Computed values

Crystal, Space group, Case, Method, Remark, Result, observed
lanthanum ruthenium aluminum oxide La₃RuAl₂O₉, Cmmm, -, PBEsol, -, ρ_calc 7.096 g cm⁻³; mean nearest-neighbour distance 2.035 Å; unit-cell edge length a 5.406 Å; b-axis length 16.36 Å; cell length c 3.787 Å; average distance from the Ru site to its 6 nearest neighbors 1.971 Å, -
ordered In₀.₅Ga₀.₅Se₀.₅Te₀.₅, P4/mmm, -, PET-OMAD-S (machine-learned potential), -, arithmetic mean of the Voigt and Reuss shear moduli 21.93 GPa; isotropic Young's modulus in the Voigt–Reuss–Hill (VRH) scheme 57.63 GPa; c11 72.13 GPa; c12 39.11 GPa; c13 31.46 GPa; c33 125.0 GPa, -
SbNi₆AsO₁₂, F-43m, -, PBE+U, -, unit-cell edge length a 9.523 Å, -
ZrSiC2, R3m, +2.25% uniaxial strain along [0001], r2SCAN, -, theoretical electronic band gap 1.19 eV, -
Al₂B₂N₃P, Pmm2, -, HSE06@PBE, -, theoretical minimum direct band gap 2.694 eV, -
tungsten hafnium oxide WHfO₄, Cmmm, -, r2SCAN, -, electronic DOS in a window of about ±0.2 eV centered on the Fermi energy 0.708 states/eV per atom, -
InPO₄, P3₁21, +3% [1-100]/[11-20] shear strain, HSE06@PBE, -, theoretical electronic band gap 4.99 eV, "unstrained InPO4 (orthorhombic, Cmcm): band gap = 4.5 eV"
ordered HgS₀.₅Te₀.₅, P3m1, -, Stillinger-Weber (force field), -, "c44 15.99 GPa; ν_VRH 0.357; speed of sound (longitudinal, polycrystalline) 2.990 km s⁻¹; aggregate shear-wave velocity VS 1.409 km s⁻¹; Debye characteristic temperature from elastic data 153.7 K", -
In5AlN6, P31m, -, PET-OMat-S+D3(BJ) (machine-learned potential), -, formation energy from the elements -0.28 eV atom⁻¹, -
ordered InSe₀.₅S₀.₅, -, atomically thin sheet, PBE+D3(BJ), -, hole effective mass (harmonic mean over directions) 3.084 m0; average two-dimensional elastic modulus E2D 52.52 N/m, -
ordered Sn₀.₅Ge₂.₅C, P3m1, -, optB86b-vdW, doubtful: it includes the strain energy of another functional's geometry, formation energy from the elements 0.41 eV atom⁻¹, -
niobium aluminum nitride NbAlN₂, P-6, -, SevenNet-l3i5 (machine-learned potential), -, bulk modulus 220 GPa, -